| Crystal | Symmetry | System | Functional | Energy difference ΔE with respect to the Cm arrangement having 46% dissimilar-atom pairs [meV atom⁻¹] |
|---|---|---|---|---|
| Mg2CuInSe4 | P1, #1 | P1-type order, 54% pairs of dissimilar atoms | DFT (PBEsol) | 14.09 |